crystal, space group, case, method, remark, result
CB4Cl6O, No. 160, "[11-20], [0001] shear strain component = +3%", TASK, doubtful, mean electron mass 5.47 electron masses
Ga7N3As4, No. 160, at 4 GPa, LDA, -, density of states within about 0.4 eV of the Fermi level 0.074 states/eV per atom
PbSn2ZnTe4, No. 99, -, optB88-vdW, doubtful: it includes the strain energy of another functional's geometry, energy of formation -0.27 eV per atom
Sr2PtNiO6, No. 148, (11-20) in-plane biaxial strain of -0.5%, HSE06, -, calculated band gap 0.63 eV
HfCr3Al2C2, No. 156, -, r2SCAN, -, energy of formation -0.18 eV per atom
Hf2ZrSn2Se10, No. 164, (0001) in-plane biaxial strain of -2%, HSE06+D3, -, strain normal to the (0001) plane 0.973 %
Sc4AuCu2Zn, No. 166, -, r2SCAN, -, bulk modulus 97 GPa
MnAg2, No. 12, (010) in-plane biaxial strain of +1.5%, PBEsol, -, volume 15.9 Å³ per atom
orthorhombic tritantalum pentanitride, -, -3% [001] uniaxial strain, HSE06, -, calculated band gap 2.24 eV
GeSi8C, No. 160, -, PET-MAD-S 1.6 (machine-learned potential), without LO-TO splitting, top optical phonon 754 cm⁻¹
FeCo3Ni4, Immm, -, vdW-DF-C09, -, density of states within about 0.2 eV of the Fermi level 1.120 states/eV per atom; spin polarisation near the Fermi level -69.23 %; largest spin moment on one atom 2.566 μB
Sb3SeS, Cmcm, -, rev-vdW-DF2, -, volume 26.6 Å³ per atom
AuSnSb, No. 216, -, PBEsol, without LO-TO splitting, top optical phonon 100 cm⁻¹
TiSeS, No. 115, -, rev-vdW-DF2, -, shear modulus (Hill average) 10.83 GPa; Young's modulus (Hill average) 27.75 GPa; elastic constant C11 58.42 GPa; elastic constant C12 8.10 GPa; elastic constant C13 10.74 GPa
HfNiAl, No. 189, -1.2% [1-100] uniaxial strain, CHGNet 0.3.0 (machine-learned potential), doubtful: it relaxed to a cell whose proportions differ from the given one's by over 8%, "energy relative to the unstrained cell 0.292 meV/atom; uniaxial stress, positive in tension -0.455 GPa"
Sc5In4Sn, P4/mmm, -, PET-OMAD-S (machine-learned potential), -, elastic constant C44 50.72 GPa; Poisson's ratio (Hill average) 0.275; longitudinal speed of sound in a polycrystal 4.381 km/s; transverse speed of sound in a polycrystal 2.441 km/s; elastic Debye temperature 290.6 K
SmAg2Ge2, No. 139, -, PBEsol, -, volume 19.8 Å³ per atom
V3Cu, No. 221, at the lattice parameters of V3Au, LAK, -, calculated band gap 0.00 eV
BaLaFeSnO6, No. 7, -, r2SCAN, not the ground state, bulk modulus 161 GPa
LiGaGeSe4, No. 82, -, MACE-MPA-0 (machine-learned potential), -, volume 25.6 Å³ per atom
NaCu2AsSe4, No. 111, at the lattice parameters of AgCu2AsSe4, HSE06, -, density of states within about 0.2 eV of the Fermi level 0.227 states/eV per atom
FeIrPtGa, No. 216, at the lattice parameters of FeIrNiGa, HSE12s, -, net moment 1.24 μB per atom
Cr3FeCo4, No. 139, (001) in-plane biaxial strain of +3%, r2SCAN, doubtful, density of states within about 0.4 eV of the Fermi level 0.951 states/eV per atom; largest spin moment on one atom 2.816 μB
Hf5Co4Ge, No. 123, -, PBEsol, -, lowest optical phonon at the zone centre (negative if imaginary) 19.68 cm⁻¹
Fe3N, P6322, spins up-down-up-down, PBEsol, doubtful, energy relative to the parallel start 143.3 meV per Fe atom
WTa, No. 35, -, r2SCAN, -, volume 16.9 Å³ per atom
B6P5As, No. 8, "[001], [010] shear strain component = +1.12%", PBEsol, -, calculated band gap 0.94 eV
LaCdGa, No. 194, -, r2SCAN, -, volume 25.7 Å³ per atom
LaPtIn4Ga2, No. 123, (001) in-plane biaxial strain of -3%, PBEsol, -, volume 21.7 Å³ per atom
UFeSe3, Cmcm, -, PBEsol, doubtful, net moment 0.70 μB per atom
CuGa2Te4, No. 121, relaxed from the Fmm2 structure, LDA, -, density of states within about 0.2 eV of the Fermi level 0.446 states/eV per atom; shear modulus (Hill average) 17.08 GPa; Young's modulus (Hill average) 45.16 GPa; elastic constant C11 58.33 GPa; elastic constant C12 37.42 GPa; elastic constant C13 33.22 GPa
neptunium disilicide, No. 15, -, PBEsol, -, net moment 0.00 μB per atom